Simulation summary

RPBE//rev-vdW-DF2 run on surface reaction CH₂CH* + O* ⟶ C₂H₂* + OH* on the Ru(101̄1) slab finished: reaction barrier referenced to the separately adsorbed reactants = 1.04 eV